r²SCAN gives copper aluminum germanide (Cu8AlGe) (space group P2_1) (wavelength: 633, thickness: 10) an average C_abs/V of a small sphere in water (λ = 400–700 nm) of 14.7 μm² per μm³, an average C_abs/V of a small sphere in water (λ = 700–1350 nm) of 3.5 μm² per μm³ and a mean interband contribution to Im ε between 800 and 2500 nm of 55.4. GGA-PBEsol gives zirconium tantalum carbide (ZrTaC2) (space group R-3m) (wavelength: 633, thickness: 10) an average C_abs/V of a small sphere in water (λ = 400–700 nm) of 12.2 μm² per μm³, an average C_abs/V of a small sphere in water (λ = 700–1350 nm) of 12.6 μm² per μm³ and a mean interband contribution to Im ε between 800 and 2500 nm of 15.1. r²SCAN predicts that intermetallic Ba6NiIn2 (space group P2_1/c) (wavelength: 633, thickness: 10) has an average C_abs/V of a small sphere in water (λ = 400–700 nm) of 32.0 μm² per μm³, an average C_abs/V of a small sphere in water (λ = 700–1350 nm) of 7.6 μm² per μm³ and a mean interband contribution to Im ε between 800 and 2500 nm of 23.9. GGA-PBEsol gives intermetallic Ru2Ir (space group P6_3/mmc) (wavelength: 633, thickness: 10) an average C_abs/V of a small sphere in water (λ = 400–700 nm) of 6.2 μm² per μm³, an average C_abs/V of a small sphere in water (λ = 700–1350 nm) of 1.8 μm² per μm³ and a mean interband contribution to Im ε between 800 and 2500 nm of 84.5. r²SCAN+rVV10 predicts that Bi6SnSb2Se (space group R3m) has an average C_abs/V of a small sphere in water (λ = 400–700 nm) of 8.0 μm² per μm³. GGA-PBEsol gives MgTi2WN4 (space group P63/mmc) (wavelength: 633, thickness: 10) an average C_abs/V of a small sphere in water (λ = 400–700 nm) of 14.8 μm² per μm³, an average C_abs/V of a small sphere in water (λ = 700–1350 nm) of 10.6 μm² per μm³ and a mean interband contribution to Im ε between 800 and 2500 nm of 18.2. r²SCAN gives Fe3O8 (space group R-3m) an average C_abs/V of a small sphere in water (λ = 400–700 nm) of 23.4 μm² per μm³. GGA-PBEsol predicts that intermetallic Li2PtIn (space group F-43m) (wavelength: 633, thickness: 10) has an average C_abs/V of a small sphere in water (λ = 400–700 nm) of 37.3 μm² per μm³, an average C_abs/V of a small sphere in water (λ = 700–1350 nm) of 2.1 μm² per μm³ and a mean interband contribution to Im ε between 800 and 2500 nm of 24.5. GGA-PBEsol gives intermetallic Ca4ZrIr (space group P4/nmm) (wavelength: 633, thickness: 10) an average C_abs/V of a small sphere in water (λ = 400–700 nm) of 37.2 μm² per μm³, an average C_abs/V of a small sphere in water (λ = 700–1350 nm) of 9.8 μm² per μm³ and a mean interband contribution to Im ε between 800 and 2500 nm of 24.4. r²SCAN predicts that copper ruthenium oxide (Cu3RuO6) (space group R-3) has an average C_abs/V of a small sphere in water (λ = 400–700 nm) of 26.7 μm² per μm³.